Calculated properties

Formula & Symmetry & System & Functional & Remark & Result & observed \\
\hline
TlMnCl$_{3}$ (thallium manganese trichloride) & #62 & - & r2SCAN+U and HSE06 & - & vibrational frequency with the highest IR intensity 103 cm^-1; integrated molar absorption coefficient of the strongest IR band 128 km/mol; total infrared intensity 995 km/mol; highest polar LO phonon frequency 278 cm^-1 & - \\
Ba$_{3}$AgSbO$_{6}$ & #167 & - & r²SCAN & - & √⟨u²⟩ per Cartesian component for Ag at 0 K 0.050 angstrom; √⟨u²⟩ per Cartesian component for Ba at 0 K 0.036 angstrom; √⟨u²⟩ per Cartesian component for Sb at 0 K 0.030 angstrom; √⟨u²⟩ per Cartesian component for O at 0 K 0.061 angstrom & - \\
CoSbS$_{3}$ & #62 & calculated at 300 K & r²SCAN & - & cubic anharmonic force as a percentage of the harmonic force at classical thermal displacements 16; percent 4-phonon contribution to τ⁻¹ of heat-carrying phonons 11; Wigner coherence term as a percentage of total κ$_{L}$ 5 & - \\
MnSe (manganese(II) selenide) & #186 & - & r2SCAN and HSE06 & signs depend on the cell's orientation & piezoelectric coefficient d$_{15}$ -5.6 pC/N; piezoelectric coefficient d$_{31}$ -3.0 pC/N; piezoelectric coefficient d$_{33}$ 5.3 pC/N & - \\
Ba$_{7}$SrTi$_{8}$O$_{24}$ & #107 & oxygen 1s core state, reference: IrO2, in space group 136 & r²SCAN & - & binding energy relative to the valence band maximum 527.77 eV; XPS binding energy shift -2.23 eV; initial-state contribution to the binding energy shift -3.32 eV; core-hole screening contribution to the binding energy shift 1.08 eV & - \\
Ba$_{2}$CaTe$_{3}$ & #164 & - & r2SCAN+rVV10 & - & ΔH$_{f}$ -2.03 eV per atom & - \\
C16H6O8Pb2 & C2/m & electrons & r2SCAN with spin–orbit coupling & - & S (900 K, doping 1e+18 cm⁻³) -693 uV/K; S (900 K, doping 1e+19 cm⁻³) -495 uV/K; S (900 K, doping 1e+20 cm⁻³) -299 uV/K; S (900 K, doping 1e+21 cm⁻³) -119 uV/K & - \\
PbAl$_{2}$O$_{4}$ (lead aluminate) & #40 & - & r²SCAN & signs depend on the cell's orientation & r$_{51}$^ion -3.04 pm/V; r$_{42}$^ion 1.02 pm/V; r$_{13}$^ion -1.15 pm/V; r$_{23}$^ion -1.00 pm/V; r$_{33}$^ion 1.14 pm/V & - \\
Ba4GaSbO8 & Cmmm & at 300 K & r²SCAN & - & lattice thermal conductivity κ$_{L}$ 3.9 W m-1 K-1; isotope-pure lattice thermal conductivity (LTC) 3.9 W m-1 K-1; polycrystalline lattice thermal conductivity (100 nm grain size) 2.7 W m-1 K-1; phononic thermal diffusivity 1.8 mm²/s; isochoric volumetric heat capacity 2.22 MJ/(m³ K); heat-capacity-weighted relative anharmonic linewidth (% of phonon frequency) 2.5 & - \\
SrYO(BO$_{3}$) & #62 & n-type conduction & HSE06 with spin–orbit coupling & - & S (300 K, doping 1e+18 cm⁻³) -417 uV/K; S (300 K, doping 1e+19 cm⁻³) -225 uV/K; S (300 K, doping 1e+20 cm⁻³) -76 uV/K; S (300 K, doping 1e+21 cm⁻³) -28 uV/K & - \\
CoCrO4 & Cmcm & - & r2SCAN+U & - & mass-specific isochoric heat capacity at 298 K 0.620 J g⁻¹ K⁻¹ & - \\
Ga2AlCrS6 & C2/c & at 300 K & r²SCAN & - & cubic anharmonic force as a percentage of the harmonic force at classical thermal displacements 17; percent 4-phonon contribution to τ⁻¹ of heat-carrying phonons 10; Wigner coherence term as a percentage of total κ$_{L}$ 5 & - \\
LuFeO$_{3}$ orthoferrite & - & - & r2SCAN+U & - & high-frequency edge of the phonon DOS 652 cm^-1; arithmetic mean of the phonon frequencies 332 cm^-1; Debye temperature θ$_{D}$ from the average phonon frequency 637 K; largest phonon DOS gap 9 cm^-1; zero-point energy correction 61.7 meV per atom; mass-specific isochoric heat capacity at 298 K 0.353 J g⁻¹ K⁻¹ & - \\
BaCu$_{2}$F$_{8}$ & #5 & - & r²SCAN & - & hole–LO-phonon Fröhlich coupling α$_{h}$ 12.2; average ħω_LO 26 meV & - \\
Nd$_{3}$BeCrS$_{7}$ & #173 & - & r2SCAN and HSE06 & - & highest polar LO phonon frequency 547 cm^-1 & - \\
LaI$_{3}$ (lanthanum triiodide) & #63 & - & r2SCAN+rVV10 & - & ΔH$_{f}$ -1.77 eV per atom & formation enthalpy = -669.4 kJ/mol \\